{"formula": "NaLaBi2O6", "sg": "R3", "xc": "DD-RSH-CAM", "calculated minimum direct band gap [eV]": 2.353}
{"formula": "Rb2InScS4", "sg": "No. 10", "case": "on the lattice of Rb2YScS4", "xc": "DD-RSH-CAM+SOC", "calculated minimum direct band gap [eV]": 3.136}
{"formula": "RbKCaSnO4", "sg": "P2/m", "case": "+3% biaxial strain in the (001) plane", "xc": "HSE06", "calculated minimum direct band gap [eV]": 3.550}
{"formula": "K2TlInO4", "sg": "P2/m", "xc": "GW (G₀W₀@HSE06)", "calculated minimum direct band gap [eV]": 3.216}